First-principles data

* ErSiS (P3m1): r2SCAN ratio of the second-largest to the largest principal plasma energy 1, planar-surface α_s 45 %, luminous transmittance in daylight (10 nm film) 70 %, plasmonic quality factor −ε_1/ε_2 at 633 nm 0.91, reflectance at 633 nm 51 %, reflectance contrast between polarisations at 633 nm 23 points
* ZnSi2S (R3m), (01-18) slab: r2SCAN+rVV10 (remark: may be polar) surface energy per unit area 1.16 J/m2
* alpha-plumbous oxide: PBEsol, with the gap widened to HSE06's high-frequency dielectric constant with the band gap corrected to the HSE06 value 5.9, total (electronic + ionic) dielectric constant with the gap shifted to that of HSE06 17.5
* Cd2MgAs2 (P-3m1), (01-11) slab: r2SCAN+rVV10 surface energy per unit area 0.73 J/m2
* KNaSi2O5 (P21/c): r2SCAN+rVV10 formation energy per atom -2.78 eV atom⁻¹
* Ta3CaON5 (Ama2), (100) slab: r2SCAN ionization potential 4.82 eV
* vaterite LuBO3 (C2/c): r2SCAN shear modulus μ 109 GPa, tensile modulus 275 GPa
* Tm5H4F11 (P-3m1): r2SCAN mean atomic volume 13.3 Å3/atom
* V3Mg2Pb2KO12 (I41/acd): r2SCAN+U mean atomic volume 13.3 Å3/atom
* BF13SOC2 (P1), (010) slab: r2SCAN+D4 surface energy per unit area 0.06 J/m2
* Sm5Ir3 (P4/ncc): r2SCAN (remark: 4f moments left out) magnetic moment per atom 0.00 μB/atom
* PtRb2Se2 (Immm): r2SCAN+rVV10 density ρ 6.05 g/cm3, formation energy with respect to competing phases -93 meV atom⁻¹, cohesive energy 3.68 eV atom⁻¹